Q: What does PBEsol give for a (11-20)-oriented CoAg2Cu surface (#160) (8.1 Å film)?
A: The WF is 4.33 eV.

Task: estimate the HSE06 result for a (001)-oriented LaPdSn2 surface (#63) (4.6 Å film).
Answer: WF 4.31 eV

Q: What does OFR2 give for Cd at the Ga position (next to 1 Ga and 3 Se) in a sheet of Ga3TeSeS (1 in 18) (remark: doubtful)?
A: The WF is 5.27 eV.

Task: estimate the LDA result for the (101) surface of Ti2Ni (I4/mmm) (14.2 Å film).
Answer: WF 3.38 eV

Q: What does HSE06 give for a (010)-oriented Sr2Ir2CuSi3 surface (#38) (10.5 Å film)?
A: The WF is 3.62 eV.

Q: What does HSE06 give for a (11-20)-oriented VB3 surface (#166) (7.3 Å film)?
A: The WF is 4.84 eV.

Task: estimate the LDA result for a (100)-oriented CuZn2Al surface (#139) (7.5 Å film).
Answer: WF 4.68 eV

Task: estimate the r2SCAN+SOC result for a (11-20)-oriented Ta2Nb2CN3 surface (#164) (4.6 Å film).
Answer: WF 4.08 eV

Q: What does r2SCAN give for a (10-10)-oriented PdNiSn2 surface (#164) (3.5 Å film) (remark: doubtful)?
A: The WF is 4.47 eV.

Task: estimate the HSE06 result for a (100)-oriented MgPt2Al surface (#139) (10.2 Å film).
Answer: WF 4.45 eV

Task: estimate the vdW-DF-cx result for a (100)-oriented FePtNi surface (#5) (8.5 Å film).
Answer: WF 5.02 eV

Q: What does r2SCAN give for a (11-20)-oriented iron(II) carbodiimide surface (#194) (7.6 Å film) (remark: not the ground state; doubtful: the run may have ended in a false, metastable or unconverged electronic or spin state)?
A: The WF is 4.05 eV.

Q: What does OFR2 give for a (0001) film of Li2NiO2 (about 10 Å thick, with Na for the outermost Li)?
A: The WF is 3.09 eV.

Q: What does r2SCAN+SOC give for a (110)-oriented TiMoC surface (#109) (6.0 Å film)?
A: The WF is 3.40 eV.

Task: estimate the PBEsol result for a (11-20)-oriented HfTaCN surface (#166) (7.9 Å film).
Answer: WF 3.73 eV

Q: What does PBEsol give for the (110) surface of RhCoNiAl3 (P4mm) (8.2 Å film)?
A: The WF is 4.88 eV.